Computed values

Task: estimate the DFT (PBEsol) result for AlCuAg [P3m1] (-1.2% strain applied along the [0001] axis).
Answer: strain averaged over the two transverse directions 0.378 %

Task: estimate the DFT (PBEsol) result for Hf₂Ba₂SiCl₅ [Immm].
Answer: V/N 25.3 Å^3/atom

Q: What does DFT (PBE) give for Al₅InP₆ [Cm]?
A: The formation energy per atom is -0.55 eV per atom.

Q: What does PET-OMat-S (machine-learned potential) give for Ti2TaCu6Pt3 [Pmm2]?
A: The arithmetic mean of the Voigt and Reuss shear moduli is 36.85 GPa, the polycrystalline Young's modulus (Hill) is 102.8 GPa, the VRH Poisson's ratio is 0.394, the longitudinal acoustic velocity (polycrystalline average) is 4.168 km s⁻¹, the transverse acoustic velocity v_T in polycrystalline form is 1.741 km s⁻¹ and the θ_D from elastic constants is 242.4 K.

Q: What does Stillinger-Weber (force field) give for Cd2ZnS2Se [P3m1]?
A: The bulk modulus is 67 GPa.

Task: estimate the MACE-MPA-0+D3(BJ) (machine-learned potential) result for InSc₄N₅ [Immm] ((001) in-plane biaxial strain of +3%).
Answer: energy difference ΔE with respect to the unstrained lattice 28.67 meV atom⁻¹ and direction-averaged in-plane stress σ_ip (positive for tension) 12.82 GPa

Task: estimate the PET-OMat-S (machine-learned potential) result for Co2PtPd [Cmmm] (-2% uniaxial strain along [001]).
Answer: V/N 13.2 Å^3/atom

Q: What does optB86b-vdW give for Zr₃HfO₈ [Pmmm]?
A: The average electron effective mass is 0.85 mₑ.

Q: What does DFT (PBE) give for AlGaInAs₃ [Imm2] (-0.5% strain applied along the [010] axis)?
A: The calculated bandgap is 0.29 eV.

Q: What does DFT (PBEsol) give for YGe2TaO6 [Fm-3m]?
A: The V/N is 13.9 Å^3/atom.

Q: What does DFT (PBEsol) give for a 2D form of GaAuSSe?
A: The nearest-neighbor distance averaged over all atoms is 2.407 Å, the height difference Δz between the highest and lowest atoms is 4.047 Å, the unit cell dimension a is 3.926 Å and the average Au-site bond length (4 nearest neighbors) is 2.355 Å.

Q: What does LAK give for V₂Nb₄C₃ [C2/m]?
A: The near-Fermi-level density of states (DOS, window half-width ≈ 0.2 eV) is 0.362 states/eV per atom.